Calculated properties

CdBe3S3Se (Pmm2) (+1.5% uniaxial strain along [100]) was studied in MACE-MPA-0 (machine-learned potential), where its E(ε) − E(0) equals 1.269 meV/atom and its tension-positive uniaxial stress equals 1.521 GPa.